Crystal & Symmetry & Case & measured & Theory & Calculated band gap [eV] \\
\hline
ThIrBi & F-43m & - & - & PBEsol & 0.00 \\
diyttrium carbide electride & R$\bar{3}$m & (11$\bar{2}$0) surface plane, 8.9 Å slab & bulk Y2C (R-3m): band gap = 0 eV (metallic, no gap) & SG4 & 0.00 \\
Cs$_{2}$NaMnH$_{6}$ & P$\bar{3}$m1 & (11$\bar{2}$0) surface plane, 12.4 Å slab & - & MS0 & 0.89 \\
Mn2Rh6B & Fm-3m & (111) surface, 17.9 Å film & - & PBEsol & 0.00 \\